Computed values

| Crystal | Space group | measured | Method | Result |
|---|---|---|---|---|
| Ti₂NbRh₃As₃ | Imm2, #44 | - | r2SCAN | magnetic moment 0.10 μB per atom |
| AgScSe₂ | I4₁md, #109 | - | r2SCAN+rVV10 | average volume per atom 21.9 A^3/atom |
| Mn₅S₆ | C2/m, #12 | - | r2SCAN | magnetic moment 0.00 μB per atom |
| TaRuOs | Pnma, #62 | - | PBE | average volume per atom 15.4 A^3/atom |
| SrGa₃ | Cmcm, #63 | - | r2SCAN+rVV10 | formation energy -0.53 eV per atom |
| zinc silicon phosphide | Pna2₁, #33 | ZnSiP2 (chalcopyrite, I-42d): band gap = 2.15 eV (single crystal, 77 K, pseudodirect, lowest of three valence bands, polarized optical absorption) | HSEsol | theoretical Eg 2.12 eV |
| cadmium metagermanate | R32, #155 | - | r2SCAN | theoretical Eg (direct) 2.58 eV |
| AlCmO₃ | R3̄c, #167 | - | HSE06 | theoretical Eg (direct) 6.14 eV |